First-principles data

| crystal | space group | case | method | result | observed |
|---|---|---|---|---|---|
| HfTa₂Rh₃Zn₆ | Cmm2 | - | DFT-HSE06 | calculated Eg 0.00 eV | - |
| elemental bismuth (Bi) | P6₃/mmc | (112̄0) facet, slab thickness = 10.7 Å | DFT-PBEsol | surface energy γ 0.24 J m⁻² | Bi (phase not stated): mean surface energy 0.55 J/m² (523 K) |
| CsAgTeS₃ | P2₁/c | P dopant on a S site (site 3 of 3), sublattice concentration 1/12 | MACE-MPA-0 (machine-learned potential) | substitutional energy 1.36 eV | - |
| WMoSi2 | P4mm | (110) surface, 11.2 Å film | PET-OMat-S (machine-learned potential) | surface energy γ 2.19 J m⁻² | - |